Simulation summary

Formula & Symmetry & Theory & Poisson's ratio from the Hill-averaged bulk and shear moduli & Isotropic aggregate V$_P$ [km s⁻¹] & Polycrystalline shear wave velocity [km s⁻¹] & Debye characteristic temperature from elastic data [K] \\
\hline
monoclinic NiCoIr$_2$ & C2/m, no. 12 & DFT-PBEsol & 0.262 & 5.581 & 3.171 & 452.6 \\